Q: What does HSE give for FeTa2O6 [C2/m]?
A: The calculated E_gap is 3.42 eV.

Q: What does r²SCAN give for a neutral Sn vacancy (site 7 of 7) in Sn7Ge6Si3 [P3m1] (48-atom cell)?
A: The mean density of states in a window of roughly ±0.4 eV centred on E_F is 0.163 states/eV per atom.

Task: estimate the GGA-PBEsol result for the (110) surface of ScZrRuIn [P4mm] (9.1 Å film).
Answer: surface energy 1.65 J m⁻²

Q: What does MS0 give for monoclinic MgRuO4 [P2_1/c] (remark: doubtful: it includes the strain energy of another functional's geometry)?
A: The enthalpy of formation is -1.52 eV atom⁻¹.